First-principles data

| compound | symmetry | case | functional | remark | result |
|---|---|---|---|---|---|
| RuSn2 | No. 140 | - | optB88-vdW | - | DOS within ~0.4 eV of EF 0.655 states/eV per atom |
| L12 VPd3 | - | substitutional In on the vanadium site, 1 in 8 | HISS | doubtful: the cells may be in different spin or electronic states, so their differences needn't come from the stated change | DOS within ~0.4 eV of EF 0.554 states/eV per atom; spin polarisation of the electronic states near the Fermi level 11.37 %; cell spin magnetic moment 17.27 Bohr magnetons |
| TaMo3Ge7Si | Pm | neutral Ge vacancy (next to 5 Ge and 5 Mo), 24-atom cell | r2SCAN+SOC | - | DOS within ~0.4 eV of EF 0.441 states/eV per atom |
| D03 Fe3Ga | - | substitutional Ge on the Fe site (next to 8 Fe), 8.33% Ge | r2SCAN | - | DOS within ~0.4 eV of EF 0.790 states/eV per atom; spin polarisation of the electronic states near the Fermi level -55.87 %; cell spin magnetic moment 27.17 Bohr magnetons; maximum atom-resolved spin moment 2.716 Bohr magnetons |
| FeGe2 | I4/mcm | Sn substituting for Fe, 1 in 8 | BLYP | - | DOS within ~0.4 eV of EF 0.574 states/eV per atom; spin polarisation of the electronic states near the Fermi level -15.01 %; cell spin magnetic moment 9.711 Bohr magnetons; maximum atom-resolved spin moment 1.813 Bohr magnetons |
| Ti6Bi2As | P31m | neutral Bi vacancy, 27-atom cell | v2-sregTM | - | DOS within ~0.4 eV of EF 0.984 states/eV per atom |
| In4HgTe3 | No. 13 | neutral vacant In site (next to 1 Hg and 5 Te), 32-atom cell | GAM | - | DOS within ~0.4 eV of EF 0.381 states/eV per atom |
| ZrNb2MoS8 | No. 156 | - | rVV10 | - | DOS within ~0.4 eV of EF 0.425 states/eV per atom; spin polarisation of the electronic states near the Fermi level -7.81 %; maximum atom-resolved spin moment 0.300 Bohr magnetons |
| TaCo2 | Fd-3m | Sn substituting for Co, 1 in 16 | r2SCAN | - | DOS within ~0.4 eV of EF 1.024 states/eV per atom; spin polarisation of the electronic states near the Fermi level 2.33 %; cell spin magnetic moment 24.37 Bohr magnetons; maximum atom-resolved spin moment 1.561 Bohr magnetons |
| Zr2TiMoC4 | C2/m | neutral Zr-on-Ti antisite, 32-atom cell | LDA | - | DOS within ~0.4 eV of EF 0.341 states/eV per atom |
| Ni2AgCuIn8 | No. 89 | substitutional Fe on the Ni site (site 2 of 2), 1 in 4 | HSE06 | - | DOS within ~0.4 eV of EF 0.347 states/eV per atom; spin polarisation of the electronic states near the Fermi level 0.10 %; cell spin magnetic moment 3.364 Bohr magnetons; maximum atom-resolved spin moment 3.096 Bohr magnetons |
| Nb2RhAl3 | No. 194 | - | PBEsol | doubtful: the average over energy may be far from the value at the Fermi level itself, and can even change the other way | DOS within ~0.4 eV of EF 0.568 states/eV per atom |
| TaWSe2Te2 | P3m1 | S substituting for Se (site 2 of 4), 1 in 12 | optB88-vdW | - | DOS within ~0.4 eV of EF 0.411 states/eV per atom |
| Ta4NbN5 | No. 8 | - | PBEsol | - | DOS within ~0.4 eV of EF 0.093 states/eV per atom |
| WAl5 | P6322 | - | MS0 | - | DOS within ~0.4 eV of EF 0.181 states/eV per atom |
| Ca2LaYGa4Ge4 | No. 12 | - | r2SCAN+SOC | - | DOS within ~0.4 eV of EF 0.324 states/eV per atom |